Simulation summary

## monoclinic Sc4Se5Te (space group #5), uniaxial [100] strain of +2.4%
PBEsol results
computed minimum direct band gap: 0.798 eV

## triclinic C14H18Br2At2N2 (space group #2), uniaxial [100] strain of +1.5%
HSE06 results
computed minimum direct band gap: 3.542 eV

## trigonal C3Ge7Si2 (space group #156)
r2SCAN results
enthalpy of formation: 0.48 eV/atom

## K2CuAgHf2O6 (space group Amm2)
HSE06 results
absorption edge at α = 10 μm⁻¹: 4.397 eV
power reflection coefficient at 589 nm: 10.77 %
index of refraction n for 589 nm light: 1.977
extinction coefficient at 589 nm: 0.000
index of refraction n for 193 nm light: 2.094
extinction coefficient at 193 nm: 0.683

## rhombohedral Bi4GeSe8Sn (space group #160)
r2SCAN-L results
electron effective mass m*: 0.38 m_0

## B3 BeTe, uniaxial [110] strain of +1.2%
HSE06 results
mass per unit volume: 5.049 g/cm³
mean NN distance: 2.438 Å
distance from beryllium to the closest atom in its first coordination shell: 2.438 Å
d_max from Be to its first coordination shell: 2.449 Å
mean transverse normal strain: -0.238 %
measured: unstrained BeTe (zincblende, F-43m): density = 5.09 g/cm³ (calculated (X-ray) density)

## tetragonal GeNi3Pd3Si5 (space group #99)
optB86b-vdW results
volume per atom: 13.3 A^3/atom

## tetragonal AgMn2SnTe4 (space group #121), keeping the Mn2AgSnSe4 lattice
r2SCAN results
remark: doubtful
DOS within ~0.2 eV of E_F: 0.397 states/eV per atom

## α-CO (space group P213), -1.2% uniaxial strain along [001]
HSE06+D3 results
remark: doubtful: the cell may not be fully relaxed
volume per atom: 22.6 A^3/atom

## trigonal CaLa2Se3 (space group #164)
SevenNet-0 (machine-learned potential) results
incompressibility: 59 GPa

## CdO (space group P63mc)
vdW-DF2 results
enthalpy of formation: -1.39 eV/atom
measured: CdO (cubic, Fm-3m): formation enthalpy = -258.4 kJ/mol (298 K)

## InTaO4 (space group C2)
SCAN+rVV10 results
remark: doubtful: it includes the strain energy of another functional's geometry
enthalpy of formation: -2.64 eV/atom